Calculations on a substitutional boron impurity at the silicon site (BSi) in beta-Si3N4 (charge -1, Cs symmetry, local vibrational mode: the highest of 3, mostly of atoms other than the defect's B, in a phonon gap) with PBEsol at r²SCAN's lattice (remark: its lab check passed, but had no case like this) yield a harmonic frequency of 820 1/cm.

With r²SCAN+rVV10, we obtain for the band of the Hf-Cl stretch of Cl bonded to Hf (one mode per cell) at the reacting site after the step Hf-O-H* + HfCl4 → Hf-O-HfCl3* + HCl (earlier: HfCl4 binds at O-H and loses Cl as HCl, then H2O replaces the grafted group's Cl with OH, releasing HCl (three times)) on α-cristobalite SiO2(101) with a single-silanol density of 4.9 nm⁻² (cell covering 1.6 square nanometres) (remark: such values missed their lab check in r2SCAN+rVV10; the product may have lower forms; less sure, as it couples to atoms that were held) a harmonic vibrational frequency of 328 1/cm and a harmonic frequency of the deuterated isotopologue (D replacing H) of 325 1/cm.

Calculations on the band of the Si-H stretch of SiH bonded to three Si (one mode per cell) at the reacting site before the step Si-H* + HfCl4 → Si-HfCl3* + HCl on H/Si(110) at 1 ML coverage (one H atop each surface Si) (cell covering 1.3 square nanometres) with r²SCAN+rVV10 yield a harmonic vibrational frequency of 2145 1/cm, a ν_anh (Morse estimate) of 2065 1/cm and a harmonic frequency of the deuterated isotopologue (D replacing H) of 1542 1/cm.

With RPBE at r²SCAN's lattice, we obtain for a complex of a substitutional silicon impurity at the zirconium site and a substitutional niobium impurity at the zirconium site (SiZr–NbZr) in monoclinic ZrO2 in P2_1/c (charge -1, C1 symmetry, local vibrational mode: the 2nd highest of 2, mainly a stretch of O-Si) (remark: its lab check passed, but had no case like this) a harmonic frequency of 832 1/cm.